| Compound | Symmetry | System | Theory | Remark | Result |
|---|---|---|---|---|---|
| Ir<sub>2</sub>Al<sub>9</sub>(001) slab | P2<sub>1</sub>/c, no. 14 | 13.1 Å film | DFT (LDA) | - | density of states at the Fermi level 0.333 states/eV per atom |
| In | Im-3m | - | DFT-PBEsol | - | density of states at the Fermi level 0.471 states/eV per atom; average band velocity magnitude at E<sub>F</sub> 14.46 10⁵ m/s |
| rock-salt HfC(110) slab | Fm-3m, no. 225 | 9.7 Å film | DFT-PBE | doubtful | density of states at the Fermi level 0.324 states/eV per atom |
| RuCoGa<sub>2</sub>(110) slab | P4/mmm, no. 123 | 6.2 Å film | DFT-PBE | - | density of states at the Fermi level 1.237 states/eV per atom |
| Co | Fm-3m | (110) surface, 13.7 Å film | DFT-PBEsol | - | density of states at the Fermi level 1.216 states/eV per atom; electron spin polarization in an energy window around E<sub>F</sub> -70.24 %; largest single-site spin moment (m<sub>max</sub>) 1.892 μ_B |
| PtNiGeSi | - | (010) thin film, about 12 Å thick, with Ir for the outermost Pt | DFT-PBE | doubtful | density of states at the Fermi level 0.342 states/eV per atom |
| Rh(111) slab | Fm-3m, no. 225 | 8.7 Å film | SCAN | - | density of states at the Fermi level 1.310 states/eV per atom |
| α-MoSi<sub>2</sub>(110) slab | - | 6.8 Å film | DFT (LDA) | - | density of states at the Fermi level 0.549 states/eV per atom |
| Co<sub>2</sub>NiSi<sub>6</sub>(100) slab | I4/mmm, no. 139 | 3.8 Å film | DFT-PBE | - | density of states at the Fermi level 0.469 states/eV per atom |
| RuCo2 | P-3m1 | (0001) surface, 12.2 Å film | DFT-PBEsol | not the ground state; doubtful | density of states at the Fermi level 1.576 states/eV per atom; electron spin polarization in an energy window around E<sub>F</sub> -34.38 % |
| Ti3Ag | Pm-3m | (111) surface, 4.7 Å film | DFT-PBEsol | doubtful | density of states at the Fermi level 1.905 states/eV per atom |
| fcc Ni(001) slab | - | 5.3 Å film | DFT (LDA) | doubtful | density of states at the Fermi level 1.800 states/eV per atom |
| orthorhombic PtSi | - | - | optB88-vdW | - | density of states at the Fermi level 0.218 states/eV per atom |
| AgSe | C2/c, no. 15 | - | DFT-PBEsol | - | density of states at the Fermi level 0.422 states/eV per atom; average band velocity magnitude at E<sub>F</sub> 6.325 10⁵ m/s |
| CaZrSi<sub>2</sub>(010) slab | Amm2, no. 38 | 8.2 Å film | DFT (r2SCAN) | - | density of states at the Fermi level 0.785 states/eV per atom |
| ordered NiGe<sub>0.5</sub>Si<sub>0.5</sub>(010) slab | Pmc2<sub>1</sub>, no. 26 | 16.9 Å film | DFT-PBE | - | density of states at the Fermi level 0.463 states/eV per atom |